## product-side complex on the gas-phase ligand-exchange pathway from BHCl2 + AlH3 to BH2Cl + AlH2Cl, total electron spin 0
ωB97X-D3(BJ) results
B–H Mayer BO (additional inter-reactant bond): 0.57
q_Hirshfeld (first reactant fragment): -0.23 e